Computed values

| formula | symmetry | case | method | remark | result |
|---|---|---|---|---|---|
| cubic Y2O3 | Ia-3 | N on O's site next to N on O's site | HSE | - | metastable (+/0) defect level above the top of the valence band 3.53 eV; metastable (+/0) defect level below the bottom of the conduction band 2.13 eV; metastable (0/−) defect level above the top of the valence band 3.26 eV; metastable (0/−) defect level below the bottom of the conduction band 2.40 eV; metastable (−/2−) defect level above the top of the valence band 2.93 eV; metastable (−/2−) defect level below the bottom of the conduction band 2.73 eV |
| La2Hf2O5Te2 | I4/mmm | - | r²SCAN+rVV10 | - | single-layer thickness (outermost atoms, center to center) 10.83 angstrom; single-layer strain on separation from the parent crystal -0.4 %; stacking period per layer in the parent crystal 13.39 angstrom; shortest distance between atoms in adjacent layers 3.95 angstrom |
| (311) Ba2AlSbO6 surface | Fm-3m | outermost layer half a plane of Sb, subsurface BaO3 | r²SCAN | - | surface energy 1.1 J m-2 |
| K3NbSe4 | Pnma | Mo on Nb's site | r²SCAN+rVV10 with HSE06 band edges | - | (+/0) defect level above the top of the valence band 1.30 eV; (+/0) defect level below the bottom of the conduction band 1.36 eV; (0/−) defect level above the top of the valence band 2.08 eV; (0/−) defect level below the bottom of the conduction band 0.57 eV |
| (100) lambda-lanthanum orthoborate surface | - | outermost layer BO3, subsurface 2 La, from the bulk band edges | r²SCAN | - | electron affinity (EA) 1.0 eV |
| (112) YbIrIn5 surface | P4/mmm | outermost layer 2 In, subsurface YbIrIn | r²SCAN | - | surface energy 0.9 J m-2 |
| yttrium vanadate (YVO4) | I4_1/amd | Si_V center | HSE | further charges may be stable | zero-phonon line energy E_ZPL for capture of an electron by the defect with charge 0 3.58 eV; lattice relaxation energy for electron capture by the 0 charge state 1.32 eV; mean energy of the phonons coupled to electron capture by a center of charge 0 63 meV; lower limit of the Huang-Rhys parameter for electron capture at q = 0 20.9; configuration-coordinate crossing-point barrier for electron capture by the 0 charge state 0.98 eV; luminescence band maximum for radiative capture of an electron by the defect with charge 0 2.27 eV |
| BiFeO4 | I4_1md | - | r²SCAN | - | heat of formation -1.2 eV per atom |